Calculated properties

Formula & Symmetry & Case & Method & Remark & Result & lab value \\
\hline
AgHg₂Ga & #160 & - & DFT-PBEsol & - & Debye temperature from elastic constants 127.0 K & - \\
La₃CAs & #221 & - & DFT-PBEsol & without LO-TO splitting & top zone-centre optical mode 296 cm⁻¹ & - \\
FeRuAl₄ & #65 & - & DFT (r2SCAN) & - & calculated density 5.579 g cm⁻³; mean nearest-neighbour (NN) spacing 2.533 angstrom; average distance from Ru to its 14 nearest neighbors 2.735 angstrom; average distance from Fe to its 14 nearest neighbors 2.735 angstrom & - \\
rutile germanium(IV) oxide & - & -0.75% biaxial strain in the (110) plane & DFT (r2SCAN) & - & a-axis length 4.400 angstrom; lattice parameter c 2.849 angstrom; calculated density 6.302 g cm⁻³; mean nearest-neighbour (NN) spacing 1.868 angstrom; shortest Ge–neighbor distance in the first coordination shell 1.864 angstrom; maximum distance from Ge to its first-shell neighbors 1.912 angstrom & unstrained GeO2 (tetragonal, P42/mnm): a = 4.396, c = 2.863 Å, density 6.239 g/cm³ (298 K) \\
Sc₂FeAuC & #123 & at 4 GPa & r2SCAN+rVV10 & - & mean atomic volume 14.7 Å3/atom & - \\
CaMgGe₃ & #31 & - & DFT-PBEsol & - & E_form -0.21 eV atom⁻¹ & - \\
RuIn₃ & #136 & - & DFT (r2SCAN) & without LO-TO splitting & top zone-centre optical mode 246 cm⁻¹ & - \\
PbSi₄O₉ & #5 & - & GW (G₀W₀@PBEsol) & - & calculated VBM–CBM gap 4.98 eV & - \\
SnGeSi4 & P3m1 & - & DFT (r2SCAN) & without LO-TO splitting & top zone-centre optical mode 479 cm⁻¹ & - \\
MoRu3Cu2 & P4/mmm & on the lattice of MoPt3Cu2 & hybrid DFT (HSE06) & - & calculated VBM–CBM gap 0.00 eV & - \\
YRhAuAg & #47 & - & DFT-PBEsol & - & lowest zone-center optical phonon frequency (negative if imaginary) 103.1 cm⁻¹; electron-phonon coupling parameter 0.067; electron mean free path (EMFP) at 300 K 62.90 nm & - \\
K₂BeGeCl₆ & #146 & - & hybrid DFT (HSE06) & - & E_form -1.57 eV atom⁻¹ & - \\
RuRh₄Co₅ & #123 & - & DFT (r2SCAN) & - & total magnetic moment per atom 1.74 μ_B/atom & - \\
Sc₃ZrCu₂ & #123 & +2.4% biaxial strain in the (001) plane, other dimensions held & DFT (r2SCAN) & - & mean nearest-neighbour (NN) spacing 2.916 angstrom; shortest Cu–neighbor distance in the first coordination shell 2.842 angstrom; maximum distance from Cu to its first-shell neighbors 2.852 angstrom & - \\
KCdTlCl6 & P312 & - & PET-MAD-S 1.6 (machine-learned potential) & - & elastic modulus C44 7.48 GPa; isotropic Poisson ratio (VRH) 0.318; aggregate compressional wave velocity VP 2.649 km/s; transverse sound velocity vt of the polycrystalline aggregate 1.369 km/s; Debye temperature from elastic constants 146.0 K & - \\
Zn₃GaAlSe₆ & #160 & - & r2SCAN+D4 & - & E_form -0.77 eV atom⁻¹ & - \\